Calculated properties

GGA-PBEsol run on CdMg₃S₂Te₃Zn (Cm), -0.8% (001) biaxial strain finished: theoretical lowest direct band-gap energy E_dir = 1.190 eV